DFT results

## RuNi2Cu [#123]
DFT (PBEsol) results
volume per atom: 11.4 Å3/atom

## Mg2Pd3Sn2 [#160]
PET-OMat-S (machine-learned potential) results
volume per atom: 19.0 Å3/atom